Simulation summary

[HSE] BiGeO₆As in P1, no. 1: volume = 15.8 Å³/atom
[HSE] Ba2BiTaO6 in R-3: volume = 15.7 Å³/atom